At the PBEsol level, Mg3Cd2Zn3O8 (No. 8) (at 3 GPa) (remark: doubtful) shows a harmonic average of the effective mass of holes over crystal directions of 0.799 m0.
At the MVS level, C6H5FN2S2 (No. 14) shows a theoretical lowest direct band-gap energy E_dir of 3.067 eV.
According to BEEF-vdW, Ti3Co2NiSi3 (No. 156) has an electronic density of states near the Fermi level (within about 0.2 eV) of 0.684 states/eV per atom.
At the r2SCAN level, BaSbTe2F (No. 123) shows a D_calc of 5.606 g/cc, an average nearest-neighbor distance of 2.826 Å, a cell length a of 5.947 Å, a cell parameter along the c axis of 4.466 Å and an average distance from the Sb site to its 2 nearest neighbors of 2.233 Å.
At the PBEsol level, Ti3VO8 (No. 71) (+0.75% equibiaxial strain in (100)) shows a magnetic moment of 0.08 μ_B/atom.
At the PBEsol+DMFT level, MnFePtNi5 (No. 38) (uniaxially strained by +3% along [100]) shows a long-time d-shell moment in the paramagnet (maximum over sites) of 3.549 Bohr magnetons and a largest equal-time local magnetic moment of any d shell of 3.709 Bohr magnetons.
At the PET-OMat-S (machine-learned potential) level, Pb2Hg3SnS6 (No. 156) (remark: without LO-TO splitting) shows a maximum zone-center phonon frequency (no LO-TO splitting) of 229 cm^-1.
According to r2SCAN, SnCdS2 (P-3m1) has a lowest q = 0 optical phonon frequency ν_opt (minus sign if imaginary) of 31.89 cm^-1.
At the EAM (force field) level, MgTi3Pt4 (R-3m) shows a stiffness matrix element C44 of 26.00 GPa, a Voigt-Reuss-Hill Poisson ratio ν_VRH of 0.421, a longitudinal wave velocity of the polycrystalline aggregate of 4.200 km s⁻¹, a polycrystalline shear wave velocity of 1.548 km s⁻¹ and a Debye temperature (elastic) of 204.0 K.
According to r2SCAN, Ni3Cu3Ga2 (Pmmm) has a bulk modulus B of 178 GPa.
According to HSE06, V2GaSi (No. 194) has a lowest q = 0 optical phonon frequency ν_opt (minus sign if imaginary) of 107.2 cm^-1.
At the rSCAN level, TaW6Ru (No. 123) shows an electronic density of states near the Fermi level (within about 0.2 eV) of 0.664 states/eV per atom.
According to PBEsol, AgCuHgSnTe4 (No. 82) (uniaxially strained by +1.5% along [100]) has a strain energy of 0.618 meV atom⁻¹ and a uniaxial stress σ (positive in tension) of 0.446 GPa.
According to MACE-MPA-0 (machine-learned potential), Sn2InTe4 (No. 10) (remark: without LO-TO splitting) has a maximum zone-center phonon frequency (no LO-TO splitting) of 133 cm^-1.
According to HSE06+BSE, zinc-blende MgSe (F-43m) (+1.5% biaxial strain in the (001) plane) has a median photon energy hν for optical transitions of 5.260 eV.
According to LDA, Co3Ni (R-3m) (-3% biaxial strain in the (0001) plane) has an electronic density of states near the Fermi level (within about 0.2 eV) of 1.151 states/eV per atom, a ⟨vF⟩ of 3.016 10⁵ m/s, a degree of spin polarisation around EF of -55.52 % and a max. atomic spin moment ms of 1.508 Bohr magnetons.